At the r2SCAN+D3(BJ) level, ordered Sn0.5Si0.5O2 in P6_3, #173 (remark: doubtful: it includes the strain energy of another functional's geometry) shows a formation energy per atom of -2.16 eV/atom.
According to optB86b-vdW, CoAl2 in P4/mmm, #123 has a formation energy per atom of -0.43 eV/atom.